{"formula": "the aqueous cleavage of the Si-O bond of Si(OH)3-OAl(OH)3⁻ (a cluster model of a silicate of Al) by acid hydrolysis with H3O⁺", "case": "3 further explicit waters, etchant at 1 mol/L, associative path", "xc": "r2SCAN-D4/SMD//B3LYP-D4", "remark": "this method missed its lab check; includes the metal's uptake of water; the metal may hold too few waters; forms with a further bridge, which can be much lower, were left out", "complexation free energy at 25 °C (reactant complex minus separated reactants) [kJ/mol]": -29.5, "ΔG(INT1, adduct) at 25 °C relative to separated reactants [kJ/mol]": 40.9, "relative Gibbs energy of TS2 (2 H transfers, 25 °C, separated reactants = 0) [kJ/mol]": 49.6, "Gibbs free energy change from the separated reactants to the second intermediate, an adduct, at 25 °C [kJ/mol]": 41.3, "Gibbs free energy change from the separated reactants to the product complex at 25 °C [kJ/mol]": -4.4}
{"formula": "the gas-phase dissociative ionization e⁻ + InH2(NH3) → InH(NH3) + H⁺ + 2 e⁻", "xc": "ωB97M-V//ωB97X-D3(BJ)", "remark": "not checked against measurements", "thermochemical onset at 0 K [eV]": 15.12}
{"formula": "a single Cu adatom on one layer of pseudomorphic Pd on Ru(0001)", "xc": "transition-state theory on PBEsol with r2SCAN+rVV10's prefactor", "remark": "not checked against measurements; the added element's arrangement is assumed; only a scale, as the barrier is under 3 kT", "rate constant k_hop(250 °C) per path, easiest direction [s⁻¹]": 2.1e+11, "rate constant k_hop(400 °C) per path, easiest direction [s⁻¹]": 3.5e+11}
{"formula": "methylated amorphous SiO2 with 2.8 × 10¹⁴ Si-CH3/cm² and 1.4 × 10¹⁴ OH/cm² (SiOCH model)", "case": "(ethylcyclopentadienyl)(pyrrolyl)ruthenium adsorbed on a full inhibitor layer of (dimethylamino)trimethylsilane (bound by SiMe3(NMe2) + H* → SiC3H9* + C2H7N; 0.7 per nm²), 1.45 nm² cell", "xc": "transition-state theory on ωB97M-V//r2SCAN+rVV10", "remark": "not checked against measurements; one patch of a glass that a learned potential made; the slab may have a lower form; with estimated vibrations", "activation energy of non-dissociative desorption at 250 °C (Arrhenius) [eV]": 0.67, "log10 k_des (k_des in s⁻¹) for desorption of the intact molecule at 150 °C": 10.0, "log10 k_des (k_des in s⁻¹) for desorption of the intact molecule at 250 °C": 11.5, "log10 k_des (k_des in s⁻¹) for desorption of the intact molecule at 350 °C": 12.5}
{"formula": "SiH4 adsorbed on the fluorinated m-HfO2(-111) surface with a surface F density of 18.3 nm⁻²", "case": "coverage 0.76 per nm², intact", "xc": "RPBE-D3//r2SCAN+rVV10", "remark": "not checked against measurements; the surface is metastable, as it has a lower form", "energy of adsorption, negative when adsorption is favorable [eV]": -0.15}
{"formula": "SiH/NiSi2(111) adlayer system with Si termination", "case": "1.15 nm² cell", "xc": "r2SCAN+rVV10//rev-vdW-DF2", "remark": "not checked against measurements; at best metastable in rev-vdW-DF2", "average formation energy per adsorbate at a coverage of 11.3 nm⁻², relative to gas-phase SiH4 and H2 [eV]": -0.16}
{"formula": "one rhodium atom adsorbed on the bare (0001) face of β-phase Si3N4", "case": "unreacted with the surface", "xc": "rev-vdW-DF2", "remark": "the same calculation in r2SCAN+rVV10 missed its lab check; the surface is metastable, as it has a lower form", "energy released on adsorbing a free atom from vacuum (positive if exothermic) [eV]": 5.33}
{"formula": "unsupported (111) nanosheet comprising 5 cationic layers of orthorhombic Pca21-Hf0.5Zr0.5O2", "case": "polar axis c, Hf and Zr in alternate planes, with 4 H2O taken up on each face per 45 Å² cell", "xc": "r2SCAN+rVV10", "remark": "this method missed its lab check; includes the effect of the field from its faces' net charge", "mean H2O uptake energy per molecule, relative to the adsorbate-free film (negative if downhill) [eV]": -1.302}
{"formula": "the gas-phase dissociation ScCl3(OH2) → ScCl3 + H2O", "xc": "PBE0-D3(BJ)//ωB97X-D3(BJ)", "remark": "not checked against measurements", "bond strength (BDE, 0 K) [eV]": 1.20}
{"formula": "adsorbed Pt monomer at a type-B step (triangular microfacet) on Cu(111)", "xc": "DFT-PBEsol", "remark": "the same calculation in r2SCAN+rVV10 missed its lab check on metal adatoms; the adatom is metastable, as it's lower once it enters or rearranges the surface", "ΔE_ads at the bottom of the step, from the free atom (negative for exothermic adsorption) [eV]": -6.057}
{"formula": "the reaction HF* → F* + H* on Mo(110) precovered with 10.7 F per nm²", "case": "1.12 nm² cell", "xc": "optB88-vdW//rev-vdW-DF2", "remark": "the same calculation in rev-vdW-DF2 missed its lab check on clean surfaces' barriers; the layer has a lower arrangement that the search missed; the layer rearranges into a higher form than its reference, and a lower one may exist; any barrier to entering the layer is left out", "ETS relative to the gas-phase reactant [eV]": -0.02}
{"formula": "amorphous InGaZnO4", "case": "O atom (bonded to 3 In and 1 Zn; 2.80 Å from the defect) at an O vacancy holding two H (charge +2; as one H on metal and a hydroxyl; the missing O was bonded to 3 In and 1 Ga; nearest metals In at 2.1 Å, In at 2.2 Å, Ga at 2.3 Å, In at 2.4 Å and Ga at 3.4 Å)", "xc": "LAK on r2SCAN geometries", "remark": "such values missed their lab check; a learned potential made the glass; the sign means little, as η is near 1", "¹⁷O QCC (C_Q) [MHz]": -0.94}
{"formula": "β-Ga2O3", "sg": "C2/m, #12", "case": "Mn replacing Ga, on the Ga site with 6 O neighbours at a mean 2.00 Å, net spin 4 μB at charge 0 and 5 μB at charge -1", "xc": "hybrid DFT (HSE06)", "remark": "such values missed their lab check", "Franck–Condon relaxation energy in charge state 0 after a vertical transition from charge state -1 [eV]": 1.40, "mean number of phonons emitted (Huang–Rhys factor) on relaxing in charge state 0 from the charge -1 geometry": 27, "1D effective phonon energy ħΩ, charge 0, 0/-1 CCD [meV]": 47, "Franck–Condon relaxation energy in charge state -1 after a vertical transition from charge state 0 [eV]": 1.44, "mean number of phonons emitted (Huang–Rhys factor) on relaxing in charge state -1 from the charge 0 geometry": 32, "1D effective phonon energy ħΩ, charge -1, 0/-1 CCD [meV]": 41}
{"formula": "alpha-Al2O3", "case": "Cu replacing Al, neutral, 2 unpaired electrons", "xc": "DFT (r2SCAN)", "separation between the copper atom and each of its 3 nearest oxygen atoms [angstrom]": 1.93, "spring constant along the Cu–O axis for each of the 3 nearest O atoms [eV/Å²]": 7.4, "d(Cu–O) for the 4th–6th nearest O atoms [angstrom]": 2.02, "Cu–O stretching force constant for the 4th to 6th nearest O atoms [eV/Å²]": 3.8}
{"formula": "free-standing (110)-cut membrane of rutile-structured GeO2 (P42/mnm) comprising 6 cationic layers", "case": "bare", "xc": "one-shot HSE06 on r2SCAN+rVV10 orbitals and geometries", "remark": "not checked against measurements; the k-mesh can miss a band edge", "electron affinity E_vac − EC (bulk EC, avg. of both faces) [eV]": 5.70}
{"formula": "a free-standing (111) film of 10 cation layers cut from polar orthorhombic (Pca21) ZrO2", "case": "polar axis c, with 1 × (OH⁻ added on the positive face and H⁺ added on the negative face) per 46 Å² cell", "xc": "one-shot HSE06 on r2SCAN+rVV10 orbitals and geometries", "remark": "not checked against measurements; sensitive to the arrangement of H; the k-mesh can miss a band edge", "electron affinity from the bulk CBM at the positive polar surface [eV]": 2.10, "electron affinity χ of the negatively poled surface, referenced to the bulk conduction band minimum [eV]": 1.48}
{"formula": "amorphous Ga-Zn oxide (Ga:Zn = 5:1)", "case": "Ga atom (neighbours O at 1.86, 1.88, 1.96 and 2.00 Å; H at 1.78 Å; nearest metal Ga at 3.00 Å; 1.78 Å from the defect) at an O vacancy holding one H (charge 0; as H on metal; the missing O was bonded to 3 Ga; nearest metals Ga at 1.6 Å, Ga at 1.8 Å, Ga at 2.0 Å, Ga at 3.5 Å and Ga at 3.5 Å)", "xc": "HSE06 on r2SCAN geometries", "remark": "not checked against measurements; a learned potential made the glass; the structure isn't a minimum in HSE06; this method's Ga and In couplings were 30 to 70% too small in two measured radicals; the isotropic part lacks core polarization; this form is never the stable one in HSE06", "⁶⁹Ga Fermi-contact hyperfine constant [MHz]": 311, "smallest-magnitude principal component of the ⁶⁹Ga HFC tensor [MHz]": 292, "⁶⁹Ga hyperfine principal value (intermediate in magnitude) [MHz]": 294, "gallium-69 principal hyperfine parameter A of largest magnitude [MHz]": 348}
{"formula": "zinc blende Al0.67Sc0.33N with Mg on 4.17% of the cation sites and O on 4.17% of the anion sites", "case": "stress-free, one quasi-random Al30Sc16Mg2N46O2 cell", "xc": "DFT (LDA)", "remark": "not checked against measurements", "relative energy with respect to the wurtzite phase [meV per formula unit]": 113.7}
{"formula": "TaSi2", "sg": "P6222", "case": "off-center F on Ta's site", "xc": "PBEsol + defect scattering theory", "remark": "not checked against measurements", "direction-averaged residual resistivity per atomic percent in the dilute limit [μΩ cm per at.%]": 77.0}
{"formula": "HgMg2", "sg": "Pnma, #62", "case": "r2SCAN structure, axes b < a < c", "xc": "r2SCAN + SOC", "average Fermi velocity [×10⁵ m/s]": 9.58}
{"formula": "N + Co system (two neutral atoms in free space)", "case": "lowest electronic state found, relative to the separate atoms", "xc": "scalar-relativistic LDA", "remark": "not checked against measurements", "interatomic potential at 0.125 Å [eV]": 9217.2, "interatomic potential at 0.15 Å [eV]": 6682.4, "interatomic potential at 0.2 Å [eV]": 3795.2, "interatomic potential at 0.25 Å [eV]": 2334.3, "interatomic potential at 0.3 Å [eV]": 1536.1, "interatomic potential at 0.35 Å [eV]": 1065.2}
{"formula": "amorphous 3:2:1 indium-gallium-zinc oxide", "case": "O atom (of a hydroxyl; neighbours Ga at 1.91 Å (which has 5 O), In at 2.24 Å (6 O); H at 0.967 Å; 0.97 Å from the defect) at an O vacancy holding two H (charge +2; as one H on metal and a hydroxyl; the missing O was bonded to 2 In and 1 Zn; nearest metals In at 1.9 Å, Zn at 2.3 Å, In at 2.6 Å, Ga at 2.9 Å and Ga at 3.3 Å)", "xc": "HSE06 on r2SCAN geometries", "remark": "such values missed their lab check; a learned potential made the glass", "¹⁷O QCC (C_Q) [MHz]": -7.60, "quadrupolar asymmetry": 0.80}
{"formula": "clean Si(100)-p(2×2) surface with asymmetric dimers", "case": "C atom (bonded to 3 H and C) of intact adsorbed EtOH, coverage 0.85 per nm²", "xc": "r2SCAN ΔSCF on r2SCAN+rVV10 geometries", "remark": "not checked against measurements", "core-level C 1s binding-energy shift (relative to C bonded to 3 H and C in gaseous EtOH) [eV]": 0.31, "initial-state part of the C 1s shift (relative to C bonded to 3 H and C in gaseous EtOH) [eV]": 1.86, "final-state (screening) part of the C 1s shift (relative to C bonded to 3 H and C in gaseous EtOH) [eV]": -1.55}
{"formula": "hydroxylated anatase TiO2(001), with 4.7 terminal OH per nm²", "case": "N atom (in C11H24HfN3; bonded to H, 2 C and Hf) of reacted HfCp(NMe2)3 (turned into C11H24HfN3 (with H from the slab, on O)), coverage 0.78 per nm²", "xc": "PBEsol ΔSCF on r2SCAN+rVV10 geometries", "remark": "its lab check passed, but had no case like this; the real surface's full reconstruction is left out; other products may be lower", "N 1s XPS binding energy referred to the vacuum level of the surface before adsorption and calibrated to a single measured peak [eV]": 405.10}